{"compound": "diamond cubic Si", "space_group": "Fd-3m", "system": "interstitial As, charge 0, spin 1/2, about Cs symmetry, nucleus: Si with 1 As at 2.27 Å and 3 Si at 2.28 to 2.37 Å, 2.27 Å from the atom with the most spin", "method": "PBEsol on HSE06 geometries", "integrated spin magnetization in the atom's Voronoi volume [electrons]": 0.062}